Simulation summary

Ca₄RuO₆ (R-3c), (11-20)-oriented surface, top layer Ca₂O₂, then Ca by r2SCAN -> surface relaxation Δz of the outer O atoms (relative to the slab center, outward positive) -0.09 Å, surface relaxation Δz of the outer Ca atoms (relative to the slab center, outward positive) -0.27 Å